Calculated properties

merenskyite (PdTe2), (10-10) plane strained biaxially by -1.5% by r²SCAN → DOS within ~0.2 eV of EF 0.467 states/eV per atom, mean carrier speed at the Fermi energy 6.525 10⁵ m/s, elastic strain energy 2.946 meV per atom, avg. in-plane stress (+ = tension) -1.231 GPa